AcHf2N3(01-13) slab (P-3m1); r2SCAN; workfunction: 2.27 eV
ScNi2In2(0001) slab (P-3m1), non-spin-polarized; r2SCAN+rVV10; workfunction: 4.18 eV
Ti3Nb3Sn2(10-11) slab (R32); r2SCAN; workfunction: 3.65 eV
MgCuSb(201) slab (Pnma); r2SCAN; workfunction: 3.72 eV
Sc2MnH6 (Fm-3m), (110) surface; r2SCAN; workfunction: 3.28 eV
CaCuIn2(010) slab (Cmcm); PBEsol; workfunction: 3.04 eV
Hf (Im-3m), (211) surface; r2SCAN; workfunction: 3.72 eV [measured: Hf (cubic, Im-3m): work function = 3.53 eV (high-temperature phase, wire heated in vacuum, thermionic emission)]
Gd3AlO (Pm-3m), (110) surface; r2SCAN; workfunction: 2.73 eV
Nb3B4(017) slab (Immm); r2SCAN; workfunction: 4.06 eV [measured: Nb3B4 (Immm): work function = 3.89 eV (298 K)]
Ti6MoCo5(123) slab (Immm); r2SCAN; workfunction: 4.34 eV
Sn5Te6(110) slab (C2/m); r2SCAN; workfunction: 4.73 eV
Zr2Se3(131) slab (C2/m); r2SCAN; workfunction: 3.88 eV
ScRu2Al(112) slab (P4/mmm); r2SCAN; workfunction: 3.95 eV
Li5MoO5(001) slab (C2/m); r2SCAN; workfunction: 1.68 eV
Ag3Sb(021) slab (Pmmn); r2SCAN; workfunction: 4.48 eV
MnRhGe4(102) slab (I4/mcm); r2SCAN; workfunction: 4.40 eV